{"compound": "clean a-Al2O3 slab", "system": "surface Al atom (bonded to 4 O, and to Cl of the adsorbate; 1.0 Å below the adsorbate-free surface's top heavy atom) beside intact adsorbed HfCl4, surface concentration Γ = 0.90 nm⁻²", "method": "r²SCAN+rVV10", "remark": "one small patch, and a learned potential made the glass; at best metastable, as a reacted form is lower", "d_min(Al–O) [Å]": 1.76, "longest Al-O bond distance [Å]": 1.99, "d(Al–Cl_ads) [Å]": 2.35}
{"compound": "InGaZnO4 (amorphous, 6.9 surface OH per nm²)", "system": "Al atom (in C3H8AlO2; bonded to 2 O, and to 2 O of the surface) of the adsorbed product of the step O-AlMe(OiPr)* + H2O → O-Al(OH)(OiPr)* + CH4 (earlier: AlMe2(OiPr) monomer binds at O-H and loses Me as CH4), surface concentration Γ = 0.86 nm⁻²", "method": "r²SCAN+rVV10", "remark": "one small patch, and a learned potential made the glass; the surface is metastable, as it has a lower form; the product may have lower forms", "d_min(Al–O) [Å]": 1.70, "longest Al-O bond distance [Å]": 1.84, "shortest Al–O bond length to the surface [Å]": 1.75, "longest adsorbate–surface Al–O bond [Å]": 1.78, "vertical offset Δz from the highest non-H atom of the pre-adsorption surface [Å]": 0.6}